Computed values

Calculations on C16H12Br2N4O2 (P-1) with r2SCAN+rVV10 yield a d_NN(C–Br) of 1.90 angstrom.

Calculations on SrZnBe2F8 (C2/m) with r²SCAN yield an E_above_hull of 38 meV per atom, an energy of cohesion of 4.94 eV per atom and a calculated density of 3.56 g/cm³.